{"compound": "Cu₂HgSnS₂Te₂", "space_group": "Fmm2, no. 42", "method": "PBEsol+D3(BJ)", "E_f [eV/atom]": -0.19}
{"compound": "CaSbAsO₆", "space_group": "P3̄1m, no. 162", "method": "GW (G₀W₀@r²SCAN)", "theoretical smallest direct gap [eV]": 5.662}
{"compound": "InTe₂", "space_group": "P3̄m1, no. 164", "method": "r²SCAN+D3(BJ)", "E_f [eV/atom]": -0.24}
{"compound": "GeBr3", "space_group": "R-3", "method": "GW (G₀W₀@r²SCAN)", "theoretical band-gap energy [eV]": 5.42}